DFT results

r²SCAN with HSE06's shift gives amorphous zirconium lanthanum hafnium oxide (La/(Zr+La+Hf) = 0.36, Hf/(Zr+La+Hf) = 0.08) (remark: a learned potential made the glass) a calculated optical band gap E_g from the Tauc plot of 5.186 eV and a refractive index (633 nm) of 2.116. r²SCAN with HSE06's shift gives amorphous SiTe (atomic ratio Si:Te = 20:80) (remark: a learned potential made the glass; this method failed a lab check: Tauc gap, between like materials) a calculated optical band gap E_g from the Tauc plot of 0.891 eV.